Calculated properties

| crystal | case | theory | remark | solute segregation energy, referenced to a substitutional site in bulk Ru (negative values favour segregation) [eV] |
|---|---|---|---|---|
| Al at the [1-210](10-13) STGB in hcp Ru (tilt axis [1-210], boundary plane (10-13)) | Ru substitutional site, 3.6 Å off the boundary plane, 1 solute/0.67 nm² | r²SCAN | this method missed its lab check | -0.01 |